DFT results

| formula | symmetry | case | theory | remark | magnetization M [μ_B/atom] |
|---|---|---|---|---|---|
| FeCo4Pt6Cu | Pmm2 | - | r2SCAN+rVV10 | - | 1.1 |
| MnAu3 | - | (0001) film, about 9 Å thick | r2SCAN meta-GGA | not the ground state | 1.2 |
| Ti₄Co₅Ag | P4/mmm | (101) facet, 11.7-Å-thick slab | r2SCAN meta-GGA | doubtful | 0.4 |
| Mn₂Ni₄Zn₃ | C2/m | (001) facet, 14.7-Å-thick slab | HSE06 hybrid DFT | - | 1.1 |
| L12 Fe₃Pt | Pm-3m | (311) facet, 4.4-Å-thick slab | r2SCAN meta-GGA | - | 2.4 |
| Hf2CrSi2 | P4/mbm | (100) surface, 16.0 Å film | r2SCAN meta-GGA | - | 0.4 |
| RhPd₄Ni₄ | I4/mmm | (100) facet, 7.9-Å-thick slab | HSE12 | doubtful: the cells may be in different spin or electronic states, so their differences needn't come from the stated change | 0.8 |
| FeIr₅In₄ | P4/mmm | - | r2SCAN-L | - | 0.4 |
| MnNi₅Zn₆ | Immm | (001) facet, 5.6-Å-thick slab | HISS | - | 0.3 |
| Li₂NiO₂ | - | film, in (0001) orientation,, thickness: approx. 10 Å | PBEsol+SOC | - | 0.4 |
| Ni₄Te₃SO₄ | I4mm | - | GGA-PBEsol | - | 0.0 |
| B2 uranium monoarsenide | - | - | DFT-LDA | - | 1.2 |
| Ba₂CaRuFe₂O₉ | P-3m1 | - | PBEsol+U | - | 0.8 |
| La3Co3Sb | P63/m | (0001) surface, 6.4 Å film | HSE06 hybrid DFT | - | 0.1 |
| Ta₄MoWO₁₂ | C2/m | - | HSEsol | - | 0.2 |
| FePt4Ni7 | P-1 | - | GGA-PBEsol | - | 0.7 |
| Fe₂Co₃Ge | P-3m1 | (10-10) facet, 3.4-Å-thick slab | HSE06 hybrid DFT | - | 2.0 |
| Mn2GeI6 | P-31m | sheet, 1 layer | LDA (VWN) | not the ground state | 1.1 |
| Co₂Pt₃ | I4/mmm | - | r2SCAN meta-GGA | - | 1.1 |
| CaCdFe₂Ge₄O₁₂ | C2 | - | HSE06 hybrid DFT | - | 0.4 |
| FeNiPt | Cmcm | - | GAM | - | 1.4 |
| PdFeTe2 | P-3m1 | - | r2SCAN+rVV10 | - | 0.7 |
| Hf₂VPtSe₆Te₂ | Pm | - | HSE06+D3(BJ) | - | 0.1 |
| MnPdCo₆ | P-6m2 | - | GGA-PBEsol | - | 1.6 |